Compound & Symmetry & Functional & per-atom electron population of the occupied Ag(4d) states & Barycentre of the filled part of the Ag 4d band referenced to the valence band edge Ev [eV] & per-atom electron population of the occupied Ir(5d) states & Barycentre of the filled part of the Ir 5d band referenced to the valence band edge Ev [eV] & per-atom electron population of the occupied F(2p) states & Barycentre of the filled part of the F 2p band referenced to the valence band edge Ev [eV] \\
\hline
Fr2AgIrF6 & Fm-3m & r²SCAN & 9.9 & -2.28 & 7.0 & -1.65 & 5.7 & -4.76 \\